| Crystal | Space group | Case | Theory | DOS within ~0.4 eV of EF [states/eV per atom] |
|---|---|---|---|---|
| HfNi2Si2 | I4/mmm, No. 139 | manganese on the nickel site, 1 out of 10 | r²SCAN-L | 0.540 |
| LaScAl4 | F-43m, No. 216 | - | r²SCAN | 0.563 |